non-crystalline In-Zn oxide of metal composition In:Zn = 1:2, Zn atom (neighbours O at 1.93, 1.96 and 2.00 Å; nearest metal Zn at 2.86 Å; 1.95 Å from the defect) at an O vacancy with one H 3.9 Å away (charge 0; as H on metal; the missing O was bonded to 1 In and 3 Zn; the metals nearest to the vacant site are In at 1.9 Å, Zn at 1.9 Å, In at 2.4 Å, In at 2.6 Å and Zn at 3.2 Å); HSE06 on r2SCAN geometries (remark: not checked against measurements; a learned potential made the glass; it may ionize in a larger cell; the isotropic part lacks core polarization; this form is never the stable one in HSE06); isotropic ⁶⁷Zn hyperfine coupling 207 MHz; principal ⁶⁷Zn hyperfine value (smallest in size) 199 MHz; principal ⁶⁷Zn hyperfine value (middle in size) 200 MHz; principal ⁶⁷Zn hyperfine value (largest in size) 223 MHz
amorphous Ga-Zn oxide (Ga:Zn = 5:1), Zn atom (neighbours O at 1.90, 1.96, 1.98 and 2.06 Å; nearest metal Zn at 3.00 Å; 2.45 Å from the defect) at an O vacancy with two H 3.8 and 4.0 Å away (charge +1; as unbonded H and H on metal; the missing O was bonded to 3 Ga; the metals nearest to the vacant site are Ga at 1.7 Å, Ga at 2.1 Å, Ga at 2.5 Å, Ga at 3.0 Å and Ga at 3.4 Å); LAK on r2SCAN geometries (remark: a learned potential made the glass; the isotropic part lacks core polarization; this form is never the stable one in HSE06); isotropic ⁶⁷Zn hyperfine coupling -14.9 MHz; principal ⁶⁷Zn hyperfine value (smallest in size) -13.7 MHz; principal ⁶⁷Zn hyperfine value (middle in size) -15.1 MHz; principal ⁶⁷Zn hyperfine value (largest in size) -15.9 MHz
am-InGaZnO4, Zn atom (neighbours O at 1.91, 1.97, 1.98 and 2.02 Å; nearest metal Zn at 2.98 Å; 3.57 Å from the defect) at an O vacancy holding one H (charge 0; as H on metal; the missing O was bonded to 2 Ga and 2 Zn; nearest metals Zn at 1.7 Å, Zn at 2.0 Å, Ga at 2.2 Å, Ga at 2.4 Å and Zn at 3.4 Å); LAK on r2SCAN geometries (remark: not checked against measurements; a learned potential made the glass; the isotropic part lacks core polarization; this form is never the stable one in HSE06); isotropic ⁶⁷Zn hyperfine coupling 12.5 MHz; principal ⁶⁷Zn hyperfine value (smallest in size) 11.1 MHz; principal ⁶⁷Zn hyperfine value (middle in size) 11.7 MHz; principal ⁶⁷Zn hyperfine value (largest in size) 14.6 MHz
non-crystalline Ga-Zn oxide of metal composition Ga:Zn = 1:1, Zn atom (neighbours O at 1.90, 2.05 and 2.09 Å; nearest metal Zn at 2.65 Å; 1.9 Å from the defect) at an O vacancy holding one H (charge 0; as H on metal; the missing O was bonded to 1 Ga and 3 Zn; nearest metals Zn at 1.8 Å, Ga at 1.9 Å, Zn at 1.9 Å, Zn at 2.0 Å and Zn at 3.7 Å); HSE06 on r2SCAN geometries (remark: not checked against measurements; a learned potential made the glass; it may ionize in a larger cell; the isotropic part lacks core polarization; this form is never the stable one in HSE06); isotropic ⁶⁷Zn hyperfine coupling 387 MHz; principal ⁶⁷Zn hyperfine value (smallest in size) 374 MHz; principal ⁶⁷Zn hyperfine value (middle in size) 377 MHz; principal ⁶⁷Zn hyperfine value (largest in size) 409 MHz
amorphous InGaZnO_x (In/Ga/Zn molar ratio 1/3/6), Zn atom (neighbours O at 1.88, 1.93 and 2.00 Å; nearest metal Zn at 2.63 Å; 1.56 Å from the defect) at an O vacancy with one H 4.0 Å away (charge 0; as H on metal; the missing O was bonded to 1 Ga and 3 Zn; the metals nearest to the vacant site are Zn at 1.6 Å, Zn at 1.7 Å, Zn at 1.8 Å, Zn at 3.5 Å and Zn at 3.5 Å); r2SCAN (remark: not checked against measurements; a learned potential made the glass; the isotropic part lacks core polarization; this form is never the stable one in HSE06); isotropic ⁶⁷Zn hyperfine coupling 52.4 MHz; principal ⁶⁷Zn hyperfine value (smallest in size) 39.4 MHz; principal ⁶⁷Zn hyperfine value (middle in size) 48.9 MHz; principal ⁶⁷Zn hyperfine value (largest in size) 68.9 MHz
amorphous InGaZnO_x (In/Ga/Zn molar ratio 1/2/1), Zn atom (neighbours O at 2.01, 2.04 and 2.13 Å; H at 1.76 Å; nearest metal Ga at 2.69 Å; 1.72 Å from the defect) at an O vacancy holding one H (charge 0; as H on metal; the missing O was bonded to 2 Ga and 1 Zn; nearest metals Zn at 1.7 Å, Ga at 1.9 Å, Ga at 1.9 Å, Ga at 3.1 Å and Zn at 3.3 Å); r2SCAN (remark: not checked against measurements; a learned potential made the glass; it may ionize in a larger cell; the isotropic part lacks core polarization; this form is never the stable one in HSE06); isotropic ⁶⁷Zn hyperfine coupling 150 MHz; principal ⁶⁷Zn hyperfine value (smallest in size) 141 MHz; principal ⁶⁷Zn hyperfine value (middle in size) 145 MHz; principal ⁶⁷Zn hyperfine value (largest in size) 164 MHz